DFT results

[r²SCAN] bixbyite In2O3 (Ia-3), vacancy of O, charge 0, atom: In with 5 O at 2.12 to 2.24 Å, 2.1 Å from the defect (remark: this charge is never the stable one in HSE06; the vacancy's electrons may be shared out unevenly): ground-state q_Bader(In) = 1.52 e, shift in the QTAIM atomic charge of In from its value in the defect-free crystal = -0.41 e